First-principles data

- beta-Ga2O3 (C2/m), C on O's site next to Ca on Ga's site, charge 0, spin 1/2, on the O site with 3 Ga at a mean 1.91 Å and the Ga site with 6 O at a mean 2.00 Å, about C1 symmetry: DD-PBE0 on HSE06 geometries N↑ − N↓ summed over all C atoms 0.72 electrons, N↑ − N↓ summed over all Ca atoms 0.04 electrons, N↑ − N↓ summed over all Ga atoms 0.03 electrons, N↑ − N↓ summed over all O atoms 0.21 electrons
- 4H-SiC, titanium-silicon pair (Ti(Si)–Si(C)), 4H, Q = +1, total spin S = 1/2, k-site C and k-site Si, approximate C_3v site symmetry: r²SCAN on HSE06 geometries N↑ − N↓ summed over all C atoms 0.33 electrons, N↑ − N↓ summed over all Si atoms 0.48 electrons, N↑ − N↓ summed over all Ti atoms 0.19 electrons